Simulation summary

NH2/t-MoSi2(112), Si-terminated surface, simulation cell of 1.24 nm² in the surface plane; optB88-vdW//rev-vdW-DF2 (remark: not checked against measurements; the surface itself rearranges; may be far too high, as forms that rebuild the surface were set aside); average formation energy per adsorbed species at 16.1 per square nanometre, relative to NH3 and H2 in the gas phase -0.24 eV